Computed values

Task: estimate the harmonic transition-state theory on optB88-vdW//rev-vdW-DF2 result for HCOOH* → COOH* + H* on Rh(111) with 2.5 nm⁻² of preadsorbed N,N'-dimethylacetamidinate (1.57 nm² cell, Me-amd: N,N'-dimethylacetamidinate) (remark: the same calculation in rev-vdW-DF2 missed its lab check on clean surfaces' barriers; the barrier may be too high, as the path starts above the reactants' lowest state; any barrier to entering the layer is left out).
Answer: log10 of the reactive sticking coefficient at 300 °C, neglecting site blocking by the layer -0.1

Q: What does harmonic transition-state theory on optB88-vdW//rev-vdW-DF2 give for the reaction SiH2Cl2* → SiHCl2* + H* on Si-terminated IrSi(011) (axes b < a < c) precovered with 5.1 F per nm² (supercell area of 1.57 nm²) (remark: the same calculation in rev-vdW-DF2 missed its lab check on clean surfaces' barriers; any barrier to entering the layer is left out)?
A: The log10 of the reactive sticking coefficient at 300 °C, neglecting site blocking by the layer is -0.2.

Q: What does harmonic transition-state theory on RPBE//rev-vdW-DF2 give for the reaction Ru(cod)(CO)3* → Ru(cod)(CO)2* + CO* on Ru(0001) precovered with 1.3 cod per nm² (1.59 nm² cell, cod: 1,5-cyclooctadiene) (remark: no saddle, as the path falls straight to the products; may be too fast, as any rise to the separated fragments isn't counted)?
A: The log10 of the reactive sticking coefficient at 300 °C, neglecting site blocking by the layer is 0.0.

Task: estimate the harmonic transition-state theory on r2SCAN+rVV10//rev-vdW-DF2 result for dissociation of adsorbed Si3H8 into adsorbed SiH3SiH2 and SiH3 on the Si-terminated (111) surface of C54 TiSi2 carrying 3.7 N(CH3)2 per nm² (supercell area of 1.36 nm²) (remark: the same calculation in rev-vdW-DF2 missed its lab check on clean surfaces' barriers; the layer rearranges into a higher form than its reference, and a lower one may exist; a lower path, on which other bonds change too, may exist; any barrier to entering the layer is left out).
Answer: log10 of the reactive sticking coefficient at 300 °C, neglecting site blocking by the layer -15.7

Task: estimate the harmonic transition-state theory on RPBE//rev-vdW-DF2 result for the reaction NH3* → NH2* + H* on Mo(110) precovered with 2.3 (EtCp) per nm² (1.75 nm² cell) (remark: any barrier to entering the layer is left out).
Answer: log10 of the reactive sticking coefficient at 300 °C, neglecting site blocking by the layer -9.6

Q: What does harmonic transition-state theory on rev-vdW-DF2 give for the surface reaction HCOOH(ads) → HCOO(ads) + H(ads) on Ir(111) precovered with 1.2 ethylcyclopentadienyl groups per nm² (supercell area of 1.61 nm²) (remark: this method missed its lab check on clean surfaces' barriers; any barrier to entering the layer is left out)?
A: The log10 of the reactive sticking coefficient at 300 °C, neglecting site blocking by the layer is 0.0.

Q: What does harmonic transition-state theory on RPBE//rev-vdW-DF2 give for H transfer to the surface (H2O* → OH* + H*) on the Si-terminated Mo3Si(110) slab with a preadsorbed O layer of 17.7 atoms nm⁻² (supercell area of 1.35 nm²) (remark: the layer has a lower arrangement that the search missed; the barrier may be far too high, as the path may not begin at the reactant's lowest pose; the surface itself rearranges; counts from the reactant's rearranged layer; the top may be too high, as its layer is in a higher form than the reactant's; may include a further rebuilding of the surface; only an estimate, as no saddle converged; may be too fast, as any rise to the separated fragments isn't counted)?
A: The log10 of the reactive sticking coefficient at 300 °C, neglecting site blocking by the layer is -16.4.

Task: estimate the harmonic transition-state theory on rev-vdW-DF2 result for the surface reaction AlH(CH3)2* → Al(CH3)2* + H* on aluminum-terminated Al3Ti(110) precovered with 3.6 N(CH3)2/nm² (supercell area of 1.4 nm²) (remark: this method missed its lab check on clean surfaces' barriers; the layer rearranges into a higher form than its reference, and a lower one may exist; any barrier to entering the layer is left out; only an estimate, as no saddle converged).
Answer: log10 of the reactive sticking coefficient at 300 °C, neglecting site blocking by the layer 0.0